First-principles data

Task: estimate the ωB97M-V//ωB97X-D3(BJ) result for the gas-phase dissociative ionization e⁻ + ZnMe(hmds) → Zn(hmds)⁺ + CH3 + 2 e⁻ (hmds: bis(trimethylsilyl)amido) (remark: not checked against measurements).
Answer: 0 K thermochemical limit for the reaction 10.61 eV

Task: estimate the B3LYP-D4/C-PCM with 12 explicit outer waters result for [SnF6]²⁻ in aqueous solution (octahedral, singlet).
Answer: ⟨d(Sn–F)⟩ 2.005 Å, number of hydrogen bonds accepted from the solute by outer-shell water molecules 0.00 and hydrogen-bond number NHB (donor: outer waters, acceptor: solute) 9

Task: estimate the rev-vdW-DF2 result for an ordered monolayer of the carboxylic acid C12H24O2 (R-COOH → RCOO* + ½ H2, R = undecyl) on clean Cu(111) single-crystal surface (3.64 molecules per nm², 1 per cell).
Answer: total number of gauche linkages in the tails 0 per cell, mean molecule–substrate bond count 2 per molecule and mean bonding distance between oxygen in the molecule and copper in the surface 2.00 Å

Task: estimate the DD-r²SCAN result for manganese on a lattice site in diamond cubic silicon (net spin 2 μB at charge +1 and 3 μB at charge 0) (remark: may be a broken-symmetry spin state; such values missed their lab check).
Answer: vertical emission energy for recombination of a conduction band electron with the defect in charge state +1 0.78 eV, vertical optical ionization energy, electron to the conduction band, initial charge state 0 0.98 eV, vertical emission energy for recombination of a valence band hole with the defect in charge state 0 0.17 eV and vertical hole photoionization energy of the defect in charge state +1 0.37 eV

Task: estimate the HSE06 on r²SCAN geometries result for a Ga atom (bonded to 5 O at 1.86 to 2.07 Å) in a-InGaZnO4 (low density, 5.53 g/cc) (defect-free, quenched sample 5) (remark: such values missed their lab check; a learned potential made the glass).
Answer: C_Q (e²qQ/h) of ⁷¹Ga -20.1 MHz

Q: What does RPBE//rev-vdW-DF2 give for the Ta(CH3)3Cl + AlH(CH3)2Cl → TaH(CH3)3Cl + Al(CH3)2Cl reaction with all species adsorbed on Al-terminated Al3Ta(110)?
A: The Ea relative to separately adsorbed reactants is 1.34 eV.

Q: What does DFT-PBEsol give for perovskite-type SrTiO3 in which zirconium replaces 1 of the titanium atoms in 4 formula units ((111) film at -2% biaxial strain, space group P1, pseudocubic axes a ≤ b ≤ c) (remark: the same calculation in r2SCAN+rVV10 missed its lab check; for one orientation of the dopants; the cell is polar, so this may be a frozen ferroelectric's response; r2SCAN+rVV10 missed a lab check of how strain shifts anatase's soft mode; omits the quantum motion that keeps real SrTiO3 non-polar)?
A: The soft phonon frequency for polarization along a is 53 cm^-1, the soft TO mode frequency for E ∥ b is 53 cm^-1, the polar soft-mode frequency ωSM along c is 214 cm^-1, the proportion of the ionic dielectric response along a arising from the soft phonon is 0.17, the b-axis soft-mode contribution normalized to the b-axis ionic dielectric constant is 0.87 and the proportion of the ionic dielectric response along c arising from the soft phonon is 0.22.

Task: estimate the LDA on PBEsol geometries result for Ru2Si in amorphous form (melt-quenched) (remark: a learned potential made the glass).
Answer: density of states at the Fermi energy N(EF) 0.78 states/(eV atom) and energy above the Pnma crystal 0.177 eV/atom